| Crystal | System | Method | Remark | one-third of the trace of the ¹⁷O hyperfine tensor [MHz] | ¹⁷O hyperfine principal value (smallest in magnitude) [MHz] | ¹⁷O HFC tensor principal value of intermediate magnitude [MHz] | Largest-magnitude principal value of the ¹⁷O hyperfine tensor [MHz] |
|---|---|---|---|---|---|---|---|
| amorphous InGaZnO4 | O atom (neighbours Ga at 1.85 Å (which has 4 O), Ga at 1.86 Å (3 O), Zn at 1.98 Å (4 O); 2.42 Å from the defect) at an O vacancy (charge +1; the missing O was bonded to 2 Ga and 2 Zn; nearest metals Ga at 1.6 Å, Zn at 1.9 Å, Zn at 2.4 Å, Ga at 2.4 Å and Zn at 3.5 Å) | HSE06 on r²SCAN geometries | not checked against measurements; a learned potential made the glass; this form is never the stable one in HSE06 | -41.9 | -31.0 | -31.6 | -63.1 |